Within B2GP-PLYP-D3(BJ)//ωB97X-D3(BJ), the gas-phase dissociative ionization e⁻ + WCp2H → WCp2 + H⁺ + 2 e⁻ (remark: not checked against measurements) is found to have a thermochemical onset at 0 K of 16.63 eV.

Within rev-vdW-DF2, a 3-layer stack of GaSe in AbbA CaaC AccA stacking (stacking listed bottom to top, anions in uppercase) (remark: not checked against measurements) is found to have a VBM relative to the vacuum level above of -5.514 eV and a conduction-band minimum (CBM) measured from the upper-surface vacuum level of -4.355 eV.